Calculated properties

La2Rh4GeSb3 [P-4m2] / r2SCAN meta-GGA / unscreened plasma frequency: 3.66 eV / vF,rms: 4.61 ×10⁵ m/s / λ × ρ0: 17.7 ×10⁻¹⁶ Ω m² / minimum plasma frequency: 2.12 eV / ωp,max: 4.22 eV / ρλ product along the best axis: 13.4 ×10⁻¹⁶ Ω m²
Y3CuAl2 [P4/mmm] / r2SCAN meta-GGA / shortest Y–Cu bond length: 3.00 Å / shortest Y–Al bond length: 3.13 Å
Pd8SnSi2 [C2/m] / r2SCAN meta-GGA / average QTAIM charge of Pd: -0.33 e / average QTAIM charge of Sn: 0.74 e / average QTAIM charge of Si: 0.94 e
C12H10Br3N2Sb [P-1] / r2SCAN+rVV10 / energy offset between the first and second valence bands: 0.23 eV